Within r2SCAN+rVV10, NaPa2Te6Tl3 (C2/m, monoclinic) is found to have a mean Bader atomic volume of sodium of 10.2 Å^3, a mean Bader atomic volume of thallium of 32.4 Å^3, a mean Bader atomic volume of protactinium of 23.9 Å^3 and a mean Bader atomic volume of tellurium of 44.8 Å^3.
O14P4PbV2 (P-1, triclinic) was studied in r2SCAN+U, where its mean Bader atomic volume of lead equals 22.8 Å^3, its mean Bader atomic volume of vanadium equals 7.9 Å^3, its mean Bader atomic volume of phosphorus equals 2.8 Å^3 and its mean Bader atomic volume of oxygen equals 15.1 Å^3.
Within r2SCAN+U, Cl6Li3V (C2, monoclinic) is found to have a mean Bader atomic volume of lithium of 3.6 Å^3, a mean Bader atomic volume of vanadium of 9.3 Å^3 and a mean Bader atomic volume of chlorine of 29.9 Å^3.
Within r2SCAN+U, LiCd2CrF8 (Cmmm) is found to have a mean Bader atomic volume of lithium of 3.5 Å^3, a mean Bader atomic volume of cadmium of 14.3 Å^3, a mean Bader atomic volume of chromium of 7.5 Å^3 and a mean Bader atomic volume of fluorine of 14.7 Å^3.